Computed values

## GaSb (F-43m) with Te on 6.25% of the Sb sites (1.1×10²¹ cm⁻³), periodic array of neutral dopants, at the undoped r2SCAN+rVV10 lattice, no spin-orbit coupling
LAK on r2SCAN geometries results
remark: not checked against measurements
theoretical bandgap of the undoped material: 0.754 eV

## InAlP2 (space group P-4m2) in which Ge replaces 3.12% of the In atoms (3.4×10²⁰ cm⁻³), ordered alloy supercell, periodic charge-neutral doping, pristine r2SCAN lattice constants, SOC not included
TASK on r2SCAN geometries results
remark: not checked against measurements; the band edge that is followed isn't the host's outermost in this method
theoretical bandgap of the undoped material: 2.574 eV

## Cd-substituted BAs (F-43m, B-site dopant fraction 3.12%, dopant concentration 1.1×10²¹ cm⁻³), neutral dopants in a periodic supercell, undoped r2SCAN lattice parameters, without SOC
HSE06 on r2SCAN geometries results
remark: not checked against measurements
theoretical bandgap of the undoped material: 1.820 eV

## I-doped 2H-WS2 (P63/mmc) with 2.08% of S sites substituted (7.7×10²⁰ cm⁻³), bulk layered material, ordered neutral dopants, lattice constants fixed at pristine r2SCAN+rVV10 values, SOC neglected
r2SCAN on r2SCAN+rVV10 geometries results
remark: not checked against measurements
theoretical bandgap of the undoped material: 1.149 eV